a supported Ir3 cluster on SiO<sub>2</sub>(101) in the α-cristobalite phase, terminated with 4.9 Si-H groups/nm² (lowest-energy isomer located, incl. any surface reaction) was studied in r²SCAN+rVV10 (remark: it reacts with the surface, and a lower structure may well be missing), where its shortest Ir-Ir distance within the cluster equals 2.43 Å, its shortest distance to a surface H atom equals 1.54 Å, its net Bader charge on the cluster equals -1.65 e, its net Hirshfeld spin moment on the cluster equals 0.9 μB and its adhesion energy against the free cluster frozen in this shape (positive if bound) equals 8.13 eV. the clean Ti-terminated TiN(111) surface with an adsorbed Ir_6 cluster (most favorable lying-down configuration) was studied in PBEsol (remark: the slab's magnetism may be an artefact), where its shortest Ir-Ir distance within the cluster equals 2.72 Å, its shortest distance to a surface Ti atom equals 2.40 Å, its net Bader charge on the cluster equals -5.30 e, its net Hirshfeld spin moment on the cluster equals 0.0 μB and its adhesion energy against the free cluster frozen in this shape (positive if bound) equals 29.98 eV.